Calculated properties

Q: What does r²SCAN give for HfNb3C4 in Cmmm, no. 65?
A: The magnetic moment is 0.0 μB per atom.

Q: What does B3LYP give for Ga32O47Se in C2, no. 5?
A: The formation energy is -1.9 eV atom⁻¹.

Q: What does r²SCAN+rVV10 give for Bi8ReAs7S24 in P1, no. 1?
A: The D_calc is 5.55 g cm⁻³, the energy above the lowest-energy combination of other phases is 98 meV per atom and the cohesive energy is 3.34 eV atom⁻¹.

Task: estimate the HSE06 result for Li3TeSe3Cl in R3m, no. 160.
Answer: calculated energy band gap 2.6 eV

Q: What does r²SCAN give for the (111) surface of LaPt2Zn4 in P42/mnm?
A: The E_vac − EF is 3.5 eV.

Task: estimate the r²SCAN result for Zr4Os7Ge6 in Im-3m, no. 229.
Answer: magnetic moment 0.0 μB per atom

Task: estimate the r²SCAN result for the BaSr2MgSi2O8(11-20) surface in P-3m1, no. 164.
Answer: surface energy σ 1.1 J m-2

Task: estimate the RPBE result for the WMo(010) surface in Cmmm, no. 65 (remark: on (010), next to Mo and W).
Answer: RPBE activation energy for N2* dissociation 0.45 eV and dissociative chemisorption energy of N2 with fragments on neighbouring sites at the RPBE level -2.54 eV

Task: estimate the r²SCAN+U result for NaGdTiO4 in Pbcm, no. 57.
Answer: D_calc 5.47 g cm⁻³ and energy above the lowest-energy combination of other phases 15 meV per atom

Q: What does r²SCAN give for Rb2HfF6 in P-3m1, no. 164?
A: The magnetic moment is 0.0 μB per atom.

Task: estimate the r²SCAN+rVV10 result for the ErBiO3(111) surface in Ibca, no. 73 (remark: 4f levels left out).
Answer: ionisation energy 4.9 eV

Q: What does r²SCAN give for the Ba4Fe4O11(100) surface in Amm2, no. 38 (remark: perhaps lowered by a distortion)?
A: The surface energy σ is 0.7 J m-2.